DFT results

freestanding (100)-oriented tetragonal Hf0.5Zr0.5O2 (P42/nmc) thin film with a thickness of 8 cation layers, 1×2 periodicity, adsorbate-free, plane-by-plane Hf/Zr alternation, hkl relative to a 3.6 × 3.6 × 5.2 Å cell
functional: r2SCAN+rVV10
remark: not checked against measurements; it may have no barrier to the lower form; only metastable
longitudinal surface stress along the 5.18 Å edge of the surface cell (negative if compressive): -0.13 N/m
τ_⊥ (surface stress normal to the 5.18 Å cell edge, tension positive): 8.35 N/m
magnitude of the surface shear stress along the 5.18 Å cell edge: 0.01 N/m